Relaxed structures from a DFT study of these cases:
- a regular Si-Si bond with added 2 H near the interface of SiO2 on Si0.75Ge0.25(001) strained to Si
- a regular Si-Si bond near the interface of SiO2 on Si0.75Ge0.25(001) strained to Si

They can include metastable forms and reference structures, such as a clean host or a free molecule. Learned potentials proposed many of the starting structures, and made any amorphous part.

A periodic cell (Ge20H8O69Si113), relaxed in r2SCAN:
210
Lattice="10.8886 0 0 0 10.8886 0 0.5327 0.1803 30.2467" pbc="T T T"
O 2.819 8.194 0.149
O 8.328 2.705 0.248
Si 4.407 4.12 0.643
Si 1.66 7.102 0.596
Si 3.942 9.316 0.62
Si 1.283 1.276 0.714
Si 9.142 9.102 0.745
Si 7.25 1.563 0.763
Si 9.442 3.776 0.834
Si 7.455 7.372 0.76
Si 2.812 5.414 1.848
Si 5.581 8.197 1.938
Si 2.829 0.03 1.967
Si 8.32 5.516 1.968
Si 0.095 8.199 1.965
Si 5.682 2.764 2.054
Si 8.289 10.845 2.095
Si 0.047 2.604 2.177
Si 4.216 1.393 3.322
Si 1.501 4.064 3.316
Si 4.205 6.769 3.26
Si 1.472 9.544 3.343
Si 6.999 4.141 3.401
Si 9.701 6.796 3.373
Si 6.851 9.542 3.405
Si 9.614 1.269 3.518
Si 2.872 2.745 4.703
Ge 5.529 5.433 4.746
Si 2.868 8.158 4.657
Si 8.294 8.174 4.705
Si 8.308 2.741 4.783
Ge 0.136 5.397 4.759
Ge 0.122 10.807 4.84
Ge 5.504 10.897 4.787
Ge 1.519 1.382 6.148
Ge 1.532 6.815 6.131
Ge 6.943 6.826 6.143
Si 4.153 9.485 6.141
Ge 6.926 1.391 6.177
Si 9.66 4.044 6.18
Si 4.182 4.056 6.154
Si 9.606 9.458 6.187
Si 5.535 2.732 7.548
Si 2.857 5.417 7.541
Si 8.296 5.413 7.52
Si 10.994 8.13 7.53
Si 5.541 8.174 7.529
Si 2.839 10.856 7.53
Si 8.285 10.86 7.545
Si 11.011 2.705 7.557
Si 9.633 1.344 8.909
Si 4.179 1.352 8.88
Si 1.502 4.043 8.907
Si 6.934 4.064 8.89
Si 4.199 6.798 8.898
Si 9.642 6.769 8.888
Si 1.47 9.492 8.878
Si 6.913 9.509 8.904
Si 8.285 8.132 10.238
Si 2.874 2.707 10.283
Si 8.281 2.719 10.269
Ge 5.561 5.413 10.292
Ge 10.983 5.376 10.285
Si 2.841 8.165 10.252
Ge 10.984 10.829 10.289
Ge 5.519 10.878 10.283
Ge 1.522 1.325 11.683
Ge 6.892 1.399 11.702
Si 4.213 4.042 11.701
Si 9.607 4.031 11.698
Ge 1.508 6.775 11.665
Ge 6.959 6.796 11.716
Si 9.592 9.448 11.655
Si 4.162 9.499 11.671
Si 10.99 2.675 13.015
Si 10.931 8.072 13.015
Si 5.538 8.186 13.033
Si 8.216 10.802 12.991
Si 2.897 5.415 13.06
Si 8.287 5.378 13.127
Si 2.847 10.815 13.109
Si 5.536 2.752 13.169
Si 9.595 1.257 14.269
Si 1.483 4.042 14.328
Si 1.424 9.37 14.347
Si 4.251 6.832 14.422
Si 6.873 9.51 14.435
Si 4.187 1.319 14.488
Si 9.627 6.76 14.484
Si 6.934 4.103 14.587
Si 10.931 10.743 15.59
Si 8.378 2.617 15.742
Si 2.984 2.899 15.726
Ge 11.069 5.381 15.801
Si 2.808 8.102 15.761
Si 8.296 8.213 15.777
H 4.053 3.916 15.863
Ge 5.587 10.91 15.924
Ge 5.732 5.738 15.955
O 1.11 0.887 16.287
Si 10.101 3.589 16.995
Si 1.792 6.483 17.149
Si 3.955 9.617 17.109
Si 9.471 9.711 17.069
Si 7.344 1.105 17.2
O 2.415 2.677 17.282
Si 0.911 2.042 17.409
Ge 6.963 7.266 17.516
O 8.408 10.829 17.642
O 2.893 5.391 17.683
Si 4.489 5.043 17.798
H 3.005 10.545 17.783
O 5.054 3.541 18.16
H 9.694 3.955 18.365
O 10.04 8.92 18.386
O 1.107 7.134 18.474
O 6.986 1.887 18.59
Si 5.373 8.68 18.656
O 0.483 1.287 18.778
O 7.501 4.48 19.033
H 4.951 5.799 18.97
Si 6.376 3.296 19.087
O 9.583 6.39 19.202
Si 10.636 7.635 19.179
Si 7.988 6.02 19.343
O 5.98 9.975 19.481
O 4.729 7.748 19.846
Si 11.006 1.301 20.351
O 5.884 3.186 20.609
O 9.409 1.267 20.701
O 11.037 8.152 20.661
O 0.726 2.676 20.915
O 7.713 6.288 20.934
O 4.646 0.885 21.008
Si 5.68 10.535 20.977
O 0.733 10.809 20.959
O 3.299 3.104 21.205
Si 4.734 2.437 21.46
Si 4.603 7.822 21.457
O 7.071 0.19 21.564
O 1.635 5.077 21.636
Si 10.929 9.477 21.586
Si 8.643 0.353 21.814
Si 1.828 3.454 21.792
O 3.083 7.403 21.823
O 9.346 9.781 21.796
O 5.02 9.34 21.866
O 5.565 6.791 22.238
Si 7.039 6.156 22.405
Si 2.368 6.167 22.587
O 6.981 4.609 22.893
O 5.202 2.599 23.001
O 0.748 9.206 23.002
O 8.808 1.012 23.276
O 1.59 2.917 23.292
O 3.506 5.315 23.366
O 7.808 7 23.557
O 1.357 6.753 23.696
Si 6.211 3.544 23.848
H 2.026 3.332 24.044
Si 0.685 8.132 24.202
O 10.061 7.803 24.585
Si 8.113 1.231 24.713
O 7.22 2.582 24.661
O 5.352 4.392 24.929
Si 3.934 5.155 24.908
Si 8.609 7.248 24.942
O 7.204 10.818 25.112
O 2.752 4.234 25.544
O 1.436 8.73 25.481
O 4.044 6.603 25.597
O 8.722 5.835 25.745
O 9.319 1.452 25.765
O 7.933 8.379 25.893
O 5.427 8.867 25.952
Si 6.88 9.588 26.131
H 2.88 10.683 26.182
O 0.756 2.71 26.385
Si 4.545 7.701 26.678
Si 2.174 9.503 26.69
Si 2.03 3.591 26.842
Si 10.156 2.257 26.879
O 9.356 3.633 27.218
Si 8.964 5.211 27.222
O 3.253 8.442 27.317
O 3.111 2.644 27.575
O 6.928 10.227 27.627
O 5.271 4.191 27.663
O 1.619 4.808 27.811
O 5.409 6.877 27.786
O 1.08 9.982 27.785
O 10.174 6.054 27.929
O 5.367 1.477 27.975
O 10.351 1.22 28.116
O 7.596 5.379 28.058
Si 4.561 2.849 28.255
Si 6.017 5.476 28.342
Si 6.151 0.256 28.711
Si 0.571 5.552 28.787
Si 11.011 10.788 28.808
O 9.901 9.765 29.413
O 1.375 6.752 29.51
O 5.106 10.205 29.524
H 7.709 7.322 29.57
O 7.22 0.947 29.699
O 4.411 3.138 29.843
O 10.911 4.471 29.847
O 5.767 5.382 29.949
H 2.342 2.397 29.97
O 0.949 0.346 30.119

A periodic cell (Ge20H8O69Si113), relaxed in r2SCAN:
210
Lattice="10.8886 0 0 0 10.8886 0 0.5327 0.1803 30.2467" pbc="T T T"
O 2.816 8.184 0.14
O 8.338 2.699 0.24
Si 1.657 7.094 0.592
Si 3.932 9.309 0.617
Si 1.274 1.259 0.718
Si 4.391 4.113 0.67
Si 7.449 7.356 0.73
Si 9.13 9.085 0.717
Si 7.248 1.57 0.761
Si 9.461 3.76 0.827
Si 2.797 5.407 1.848
Si 8.325 5.504 1.936
Si 0.084 8.188 1.943
Si 5.58 8.181 1.911
Si 2.824 0.016 1.961
Si 5.681 2.753 2.054
Si 8.283 10.828 2.067
Si 0.054 2.595 2.177
Si 4.204 6.757 3.233
Si 4.216 1.373 3.309
Si 1.501 4.052 3.313
Si 9.699 6.779 3.348
Si 1.466 9.524 3.32
Si 7.011 4.128 3.373
Si 6.849 9.522 3.379
Si 9.614 1.244 3.489
Si 2.865 8.138 4.623
Si 2.873 2.725 4.685
Si 8.31 2.717 4.746
Ge 0.13 5.382 4.74
Ge 5.53 5.413 4.7
Si 8.288 8.149 4.677
Ge 0.117 10.783 4.808
Ge 5.504 10.872 4.764
Ge 1.515 1.353 6.111
Ge 6.933 1.367 6.14
Si 4.196 4.04 6.113
Si 9.657 4.013 6.144
Ge 1.536 6.797 6.098
Ge 6.934 6.789 6.101
Si 9.607 9.433 6.148
Si 4.15 9.455 6.105
Si 5.545 2.713 7.502
Si 11.005 2.671 7.514
Si 2.87 5.398 7.493
Si 8.284 5.373 7.473
Si 5.532 8.132 7.481
Si 10.993 8.108 7.489
Si 2.831 10.821 7.484
Si 8.29 10.831 7.502
Si 4.186 1.321 8.802
Si 1.511 4.016 8.829
Si 9.629 6.737 8.815
Si 1.464 9.465 8.843
Si 6.92 9.455 8.83
Si 9.636 1.307 8.874
Si 6.943 4.024 8.863
Si 4.196 6.773 8.872
Si 2.874 2.67 10.189
Si 8.285 2.662 10.245
Ge 10.978 5.343 10.18
Si 2.82 8.136 10.223
Si 8.291 8.094 10.177
Ge 5.52 10.823 10.171
Ge 5.578 5.39 10.251
Ge 10.981 10.794 10.265
Ge 1.541 1.312 11.619
Ge 6.892 1.271 11.62
Si 4.206 3.989 11.6
Si 9.657 3.997 11.618
Ge 1.439 6.74 11.596
Si 9.588 9.393 11.619
Si 4.164 9.501 11.593
Ge 6.987 6.773 11.674
Si 2.846 5.359 12.912
Si 5.527 8.185 12.935
Si 5.519 2.636 13.009
Si 11.02 2.645 12.968
Si 8.354 5.327 13.041
Si 10.896 8.024 13.015
Si 8.208 10.707 12.974
Si 2.852 10.811 13.052
Si 9.627 1.195 14.187
Si 4.205 6.754 14.192
Si 6.95 3.938 14.313
Si 1.505 4.037 14.29
Si 1.429 9.368 14.278
Si 6.845 9.426 14.442
Si 4.203 1.302 14.451
Si 9.601 6.71 14.527
Ge 6.067 5.867 15.358
Si 8.406 2.589 15.603
Si 2.884 8.1 15.603
Si 10.889 10.667 15.552
Si 2.968 2.867 15.718
Ge 11.158 5.388 15.81
Si 8.04 7.957 15.893
Ge 5.625 10.925 15.888
H 4.11 3.863 16.021
O 1.017 0.792 16.363
Si 10.082 3.591 16.906
Si 4.028 9.563 17.015
Si 9.352 9.602 16.999
Si 7.388 1.162 17.143
Si 4.736 5.112 17.138
Si 1.948 6.568 17.082
O 2.358 2.66 17.25
Si 0.847 2.016 17.409
O 3.264 5.672 17.572
O 8.405 10.839 17.613
H 3.016 10.447 17.663
H 5.847 6.459 17.911
Ge 7.093 7.461 18.11
H 9.575 3.967 18.239
O 5.3 4.077 18.241
O 10.054 8.867 18.309
O 1.254 7.191 18.422
O 7.024 2.093 18.45
O 0.467 1.347 18.83
Si 5.316 8.812 18.785
Si 6.507 3.464 19.142
Si 10.787 7.689 19.153
O 9.807 6.392 19.335
O 7.686 4.573 19.355
O 5.686 10.207 19.554
Si 8.237 6.089 19.676
O 4.598 7.813 19.875
Si 11.001 1.395 20.401
O 5.881 3.107 20.575
O 11.2 8.307 20.591
O 9.402 1.333 20.74
O 0.707 2.789 20.93
Si 5.617 10.596 21.122
O 0.762 10.941 21.057
O 3.306 3.185 21.192
O 4.574 0.911 21.321
O 8.096 6.343 21.275
Si 4.72 2.506 21.521
Si 4.63 7.816 21.493
O 7.081 0.203 21.559
Si 10.984 9.557 21.593
O 1.657 5.148 21.689
Si 8.649 0.373 21.825
Si 1.84 3.523 21.805
O 9.383 9.814 21.76
O 3.132 7.446 21.959
O 5.11 9.299 21.963
O 5.65 6.714 22.087
Si 7.11 6.196 22.548
Si 2.394 6.201 22.673
O 5.185 2.766 23.044
O 7.073 4.642 23.005
O 0.751 9.22 23.022
O 8.802 1.001 23.303
O 1.625 2.944 23.293
O 3.539 5.335 23.427
O 1.364 6.773 23.769
O 7.613 7.104 23.786
Si 6.243 3.6 23.928
H 2.091 3.321 24.047
Si 0.656 8.151 24.225
O 10.014 7.81 24.533
Si 8.106 1.218 24.739
O 7.202 2.563 24.704
O 5.405 4.463 25.013
Si 3.954 5.163 24.971
Si 8.596 7.297 25.055
O 7.206 10.798 25.125
O 1.358 8.746 25.534
O 2.788 4.194 25.561
O 4.007 6.611 25.662
O 9.307 1.442 25.794
O 8.747 5.862 25.804
O 5.473 8.834 25.966
O 8.017 8.431 26.058
H 2.849 10.702 26.121
Si 6.898 9.597 26.183
O 0.737 2.709 26.374
Si 4.545 7.719 26.712
Si 2.161 9.538 26.69
Si 2.005 3.591 26.843
Si 10.146 2.26 26.897
O 9.35 3.636 27.24
Si 8.943 5.207 27.272
O 3.264 8.504 27.315
O 3.05 2.649 27.628
O 5.191 4.216 27.696
O 6.902 10.271 27.653
O 1.569 4.844 27.751
O 5.388 6.895 27.836
O 1.11 10.037 27.813
O 5.321 1.501 27.983
O 10.119 6.056 28.02
O 10.349 1.237 28.143
O 7.548 5.344 28.063
Si 4.507 2.861 28.288
Si 5.977 5.479 28.371
Si 6.113 0.291 28.727
Si 0.562 5.546 28.797
Si 11 10.797 28.826
O 9.89 9.747 29.383
O 1.383 6.742 29.502
H 7.698 7.308 29.541
O 5.077 10.225 29.528
O 7.189 0.984 29.698
H 2.319 2.345 29.937
O 4.378 3.133 29.878
O 10.962 4.429 29.851
O 5.752 5.375 29.978
O 0.891 0.33 30.173

A periodic cell (Ge20H8O69Si113), relaxed in r2SCAN:
210
Lattice="10.8886 0 0 0 10.8886 0 0.5327 0.1803 30.2467" pbc="T T T"
O 2.826 8.189 0.154
O 8.336 2.7 0.253
Si 4.413 4.115 0.647
Si 1.667 7.097 0.601
Si 3.95 9.311 0.625
Si 1.29 1.269 0.718
Si 9.149 9.097 0.75
Si 7.258 1.558 0.767
Si 9.45 3.771 0.839
Si 7.463 7.367 0.764
Si 2.819 5.409 1.853
Si 5.589 8.191 1.943
Si 2.836 0.025 1.972
Si 8.326 5.511 1.973
Si 0.102 8.193 1.97
Si 5.688 2.758 2.058
Si 8.296 10.839 2.1
Si 0.054 2.599 2.181
Si 4.222 1.387 3.326
Si 1.508 4.059 3.321
Si 4.211 6.764 3.265
Si 1.479 9.538 3.348
Si 7.005 4.135 3.405
Si 9.708 6.791 3.377
Si 6.857 9.537 3.41
Si 9.621 1.264 3.522
Si 2.878 2.74 4.708
Si 2.874 8.153 4.662
Si 8.3 8.168 4.71
Si 8.314 2.736 4.786
Ge 0.142 5.392 4.763
Ge 5.535 5.427 4.751
Ge 0.128 10.802 4.845
Ge 5.51 10.891 4.792
Ge 1.538 6.81 6.136
Ge 6.949 6.821 6.147
Si 4.159 9.48 6.146
Ge 1.525 1.377 6.152
Ge 6.932 1.386 6.181
Si 9.665 4.039 6.185
Si 4.188 4.051 6.159
Si 9.612 9.453 6.191
Si 2.863 5.412 7.546
Si 8.302 5.407 7.525
Si 11 8.125 7.535
Si 5.546 8.169 7.533
Si 2.845 10.851 7.535
Si 8.291 10.855 7.55
Si 5.541 2.727 7.553
Si 11.017 2.7 7.561
Si 4.185 1.347 8.885
Si 9.638 1.339 8.913
Si 1.507 4.037 8.912
Si 6.939 4.059 8.895
Si 4.205 6.793 8.903
Si 9.647 6.764 8.893
Si 1.476 9.487 8.883
Si 6.919 9.504 8.908
Si 8.291 8.127 10.242
Si 2.879 2.702 10.287
Si 8.286 2.713 10.274
Ge 5.567 5.408 10.297
Ge 10.988 5.371 10.29
Si 2.847 8.16 10.257
Ge 10.989 10.823 10.294
Ge 5.524 10.873 10.288
Ge 1.528 1.32 11.687
Ge 6.898 1.393 11.706
Si 4.219 4.036 11.706
Si 9.613 4.026 11.703
Ge 1.513 6.77 11.67
Ge 6.965 6.791 11.72
Si 9.597 9.443 11.66
Si 4.168 9.494 11.676
Si 10.995 2.669 13.019
Si 10.937 8.067 13.02
Si 5.544 8.181 13.037
Si 8.221 10.796 12.995
Si 2.903 5.409 13.065
Si 8.293 5.373 13.132
Si 2.853 10.81 13.114
Si 5.542 2.747 13.174
Si 9.6 1.251 14.273
Si 1.488 4.035 14.333
Si 4.257 6.826 14.427
Si 1.43 9.365 14.351
Si 6.879 9.505 14.439
Si 4.193 1.313 14.493
Si 9.633 6.754 14.489
Si 6.94 4.097 14.592
Si 10.937 10.739 15.595
Si 8.384 2.612 15.746
Si 2.99 2.894 15.73
Ge 11.075 5.375 15.805
Si 2.814 8.096 15.766
Si 8.303 8.208 15.781
H 4.059 3.91 15.868
Ge 5.593 10.904 15.929
Ge 5.738 5.733 15.96
O 1.116 0.883 16.29
Si 10.107 3.584 17
Si 3.962 9.609 17.115
Si 9.478 9.707 17.074
Si 7.35 1.099 17.204
Si 1.798 6.478 17.152
O 2.42 2.672 17.287
Si 0.917 2.037 17.414
Ge 6.97 7.261 17.519
O 8.415 10.824 17.646
O 2.899 5.385 17.687
Si 4.494 5.036 17.802
H 3.012 10.538 17.788
O 5.059 3.536 18.164
H 9.701 3.951 18.37
O 10.046 8.914 18.391
O 1.112 7.128 18.477
O 6.992 1.882 18.594
Si 5.381 8.674 18.662
O 0.489 1.281 18.782
O 7.508 4.475 19.034
H 4.955 5.793 18.974
Si 6.382 3.291 19.09
O 9.588 6.385 19.207
Si 10.642 7.63 19.184
Si 7.994 6.015 19.346
O 5.988 9.971 19.485
O 4.744 7.741 19.854
Si 11.013 1.298 20.356
O 5.893 3.183 20.613
O 9.417 1.266 20.707
O 11.043 8.148 20.665
O 0.736 2.672 20.916
O 7.715 6.281 20.937
O 4.652 0.883 21.009
Si 5.686 10.534 20.98
O 0.739 10.804 20.964
O 3.309 3.105 21.209
Si 4.741 2.435 21.463
Si 4.613 7.819 21.465
O 7.077 0.191 21.566
O 1.642 5.075 21.641
Si 10.933 9.473 21.589
Si 8.649 0.35 21.818
Si 1.836 3.452 21.794
O 3.093 7.399 21.828
O 9.35 9.778 21.796
O 5.027 9.339 21.87
O 5.576 6.794 22.252
Si 7.048 6.152 22.41
Si 2.377 6.164 22.592
O 6.987 4.606 22.9
O 5.21 2.594 23.005
O 0.748 9.201 23.007
O 8.816 1.005 23.281
O 1.597 2.914 23.294
O 3.515 5.31 23.37
O 7.828 6.995 23.557
O 1.369 6.751 23.702
Si 6.218 3.539 23.853
H 2.033 3.327 24.047
Si 0.695 8.129 24.209
O 10.074 7.796 24.603
Si 8.12 1.225 24.718
O 7.227 2.577 24.666
O 5.357 4.384 24.935
Si 3.94 5.15 24.912
Si 8.62 7.242 24.948
O 7.21 10.812 25.116
O 2.757 4.231 25.548
O 1.451 8.734 25.481
O 4.053 6.597 25.602
O 9.326 1.445 25.77
O 8.727 5.828 25.751
O 7.938 8.372 25.896
O 5.433 8.862 25.957
Si 6.886 9.582 26.136
H 2.894 10.682 26.198
O 0.763 2.705 26.391
Si 4.553 7.695 26.683
Si 2.185 9.5 26.697
Si 2.038 3.586 26.846
Si 10.163 2.251 26.885
O 9.362 3.627 27.223
Si 8.972 5.205 27.227
O 3.261 8.435 27.323
O 3.121 2.639 27.576
O 6.936 10.221 27.631
O 5.281 4.185 27.669
O 1.629 4.802 27.818
O 5.418 6.871 27.79
O 1.088 9.975 27.791
O 10.183 6.048 27.931
O 5.375 1.471 27.981
O 10.359 1.213 28.122
O 7.605 5.374 28.065
Si 4.569 2.844 28.259
Si 6.025 5.471 28.347
Si 6.16 0.25 28.717
Si 0.58 5.546 28.791
Si 11.018 10.782 28.813
O 9.908 9.758 29.417
O 1.382 6.747 29.515
O 5.115 10.199 29.529
H 7.716 7.318 29.575
O 7.229 0.941 29.704
O 4.415 3.135 29.847
O 10.917 4.467 29.852
H 2.35 2.387 29.971
O 5.774 5.377 29.954
O 0.954 0.339 30.126

A periodic cell (Ge20H8O69Si113, charge +1, net moment 1 μB), relaxed in r2SCAN:
210
Lattice="10.8886 0 0 0 10.8886 0 0.5327 0.1803 30.2467" pbc="T T T"
O 2.822 8.191 0.141
O 8.344 2.705 0.241
Si 1.663 7.101 0.587
Si 3.94 9.316 0.612
Si 1.281 1.267 0.713
Si 4.398 4.117 0.659
Si 7.456 7.363 0.729
Si 9.137 9.091 0.717
Si 7.256 1.574 0.758
Si 9.465 3.768 0.822
Si 2.806 5.413 1.843
Si 8.33 5.512 1.935
Si 0.091 8.196 1.942
Si 5.586 8.189 1.91
Si 2.833 0.025 1.957
Si 5.687 2.76 2.048
Si 8.292 10.835 2.068
Si 0.061 2.604 2.173
Si 4.211 6.764 3.23
Si 4.223 1.383 3.304
Si 1.507 4.061 3.308
Si 9.705 6.787 3.346
Si 1.474 9.534 3.316
Si 7.016 4.136 3.37
Si 6.855 9.53 3.377
Si 9.621 1.254 3.487
Si 2.872 8.148 4.619
Si 2.88 2.735 4.68
Si 8.317 2.728 4.743
Ge 0.136 5.39 4.735
Ge 5.537 5.423 4.699
Si 8.295 8.159 4.674
Ge 0.125 10.793 4.806
Ge 5.51 10.881 4.759
Ge 1.522 1.363 6.108
Ge 6.939 1.377 6.135
Si 4.201 4.05 6.109
Si 9.664 4.024 6.142
Ge 1.541 6.807 6.092
Ge 6.942 6.802 6.101
Si 9.612 9.443 6.146
Si 4.155 9.467 6.102
Si 5.551 2.723 7.497
Si 11.013 2.681 7.511
Si 2.875 5.408 7.488
Si 8.293 5.384 7.472
Si 5.538 8.146 7.479
Si 11.001 8.117 7.484
Si 2.837 10.833 7.483
Si 8.294 10.842 7.498
Si 4.189 1.337 8.802
Si 1.519 4.025 8.827
Si 9.64 6.747 8.816
Si 1.469 9.476 8.839
Si 6.923 9.472 8.831
Si 9.642 1.317 8.869
Si 6.949 4.033 8.856
Si 4.199 6.785 8.865
Si 2.878 2.682 10.194
Si 8.292 2.674 10.238
Ge 10.99 5.35 10.18
Ge 5.579 5.398 10.239
Si 2.825 8.147 10.218
Si 8.299 8.11 10.17
Ge 5.52 10.84 10.174
Ge 10.986 10.805 10.26
Ge 1.541 1.321 11.619
Ge 6.9 1.29 11.623
Si 4.214 4.006 11.601
Si 9.668 4 11.612
Ge 1.449 6.751 11.598
Si 9.593 9.406 11.615
Si 4.16 9.517 11.59
Ge 6.989 6.781 11.654
Si 2.852 5.364 12.923
Si 5.545 8.206 12.914
Si 5.515 2.651 13.017
Si 11.025 2.654 12.974
Si 8.37 5.351 13.018
Si 10.9 8.037 13.008
Si 8.217 10.723 12.973
Si 2.849 10.822 13.054
Si 9.627 1.209 14.196
Si 4.186 6.828 14.18
Si 7.018 3.928 14.294
Si 1.51 4.041 14.306
Si 1.425 9.375 14.28
Si 6.837 9.446 14.432
Si 4.198 1.313 14.456
Si 9.617 6.704 14.516
Ge 5.898 5.708 15.346
Si 8.421 2.585 15.64
Si 2.861 8.12 15.636
Si 10.879 10.668 15.552
Si 2.972 2.873 15.736
Ge 11.151 5.381 15.824
Si 8.069 7.98 15.847
Ge 5.609 10.924 15.89
H 4.092 3.878 16.039
O 1.008 0.774 16.375
Si 10.098 3.584 16.937
Si 3.998 9.596 17.036
Si 9.348 9.617 17.028
Si 7.358 1.153 17.148
Si 1.916 6.575 17.1
O 2.363 2.639 17.265
Si 4.714 5.149 17.268
Si 0.853 1.998 17.427
O 3.221 5.677 17.618
O 8.373 10.824 17.613
H 3.001 10.49 17.689
H 5.712 6.426 17.94
Ge 7.048 7.415 18.017
O 5.255 4.04 18.292
H 9.602 3.953 18.274
O 10.017 8.87 18.331
O 1.22 7.21 18.429
O 6.985 2.062 18.46
O 0.455 1.321 18.834
Si 5.297 8.804 18.774
Si 6.486 3.428 19.169
Si 10.755 7.687 19.173
O 7.671 4.542 19.314
O 9.764 6.392 19.302
Si 8.204 6.055 19.635
O 5.75 10.16 19.556
O 4.64 7.776 19.866
Si 10.998 1.372 20.413
O 5.895 3.092 20.612
O 11.161 8.284 20.612
O 9.398 1.313 20.744
O 0.716 2.765 20.928
Si 5.629 10.575 21.123
O 0.759 10.914 21.055
O 3.311 3.166 21.206
O 8.017 6.351 21.212
O 4.58 0.891 21.282
Si 4.719 2.48 21.541
Si 4.617 7.797 21.494
O 7.08 0.187 21.581
Si 10.977 9.544 21.619
O 1.646 5.125 21.687
Si 8.649 0.368 21.848
Si 1.84 3.503 21.815
O 9.379 9.807 21.791
O 3.109 7.423 21.915
O 5.087 9.285 21.949
O 5.621 6.701 22.113
Si 7.088 6.178 22.538
Si 2.385 6.184 22.665
O 7.061 4.62 22.974
O 0.766 9.21 23.033
O 5.19 2.721 23.062
O 8.807 1.017 23.31
O 1.621 2.923 23.299
O 3.537 5.327 23.413
O 1.37 6.764 23.766
O 7.631 7.081 23.755
Si 6.245 3.587 23.929
H 2.076 3.304 24.059
Si 0.66 8.137 24.236
O 10.014 7.796 24.518
O 7.214 2.571 24.715
Si 8.114 1.223 24.753
O 5.407 4.466 24.996
Si 3.954 5.165 24.961
Si 8.597 7.283 25.041
O 7.213 10.801 25.124
O 2.789 4.2 25.555
O 4.015 6.617 25.642
O 1.349 8.728 25.551
O 9.318 1.44 25.803
O 8.743 5.852 25.794
O 8.012 8.423 26.033
O 5.473 8.84 25.959
H 2.847 10.689 26.109
Si 6.902 9.595 26.177
O 0.746 2.715 26.377
Si 4.551 7.719 26.702
Si 2.164 9.53 26.694
Si 2.018 3.593 26.844
Si 10.157 2.263 26.903
O 9.356 3.635 27.242
Si 8.952 5.208 27.267
O 3.27 8.496 27.314
O 3.069 2.646 27.616
O 6.915 10.263 27.65
O 5.213 4.213 27.688
O 1.593 4.842 27.763
O 5.398 6.892 27.82
O 1.124 10.038 27.822
O 5.341 1.5 27.979
O 10.138 6.059 27.997
O 7.564 5.354 28.068
O 10.363 1.242 28.15
Si 4.524 2.86 28.279
Si 5.99 5.481 28.364
Si 6.128 0.288 28.723
Si 0.573 5.553 28.79
Si 11.01 10.8 28.83
O 9.898 9.752 29.386
O 1.387 6.751 29.501
H 7.705 7.315 29.541
O 5.088 10.226 29.525
O 7.202 0.978 29.699
O 10.962 4.444 29.848
H 2.323 2.352 29.93
O 4.389 3.135 29.87
O 5.757 5.382 29.971
O 0.898 0.332 30.181
